{"compound": "monoclinic Ni3Cu4Zn", "space_group": "C2/m", "method": "r2SCAN meta-GGA", "number of 3d electrons per nickel atom in filled states": 9.0, "barycentre of the filled part of the Ni 3d band referenced to the Fermi energy [eV]": -1.69, "number of 3d electrons per copper atom in filled states": 9.8, "barycentre of the filled part of the Cu 3d band referenced to the Fermi energy [eV]": -3.07, "number of 3d electrons per zinc atom in filled states": 10, "barycentre of the filled part of the Zn 3d band referenced to the Fermi energy [eV]": -7.67}